| crystal | symmetry | system | theory | remark | specific surface energy [J m⁻²] |
|---|---|---|---|---|---|
| ScZrPtPd(110) slab | F-43m | 4.6 Å thick film | r²SCAN | - | 1.29 |
| Sc4ZrRh5(110) slab | P4/mmm | 6.8 Å thick film | r²SCAN | - | 1.75 |
| Ag2Cu7 | I4/mmm | (110) surface, 7.7 Å film | SOGGA | doubtful: it includes the strain energy of another functional's geometry | 1.64 |
| Pd7CuP2 | I4/mmm | (100) surface, 5.8 Å film | GGA-PBEsol | - | 1.45 |